Calculated properties

Si(100)-(2×1) slab fully H-capped at the dimers, one H per dimer atom, etch step (*Si)SiCl3 + HCl(g) → *SiH + SiCl4(g) (HCl breaking the last Si-Si back bond; once the site has reacted with 2 HCl), 1.18 nm² cell by transition-state theory on RPBE//r²SCAN+rVV10 (remark: r2SCAN+rVV10 missed its lab check on barriers; a lower path may exist; other bonds change too) → base-10 logarithm of the forward rate per unoccupied site in s⁻¹, from the gas at 1 Torr, 25 °C -40.3, base-10 logarithm of the forward rate per unoccupied site in s⁻¹, from the gas at 1 Torr, 250 °C -21.8, base-10 logarithm of the forward rate per unoccupied site in s⁻¹, from the gas at 1 Torr, 600 °C -11.7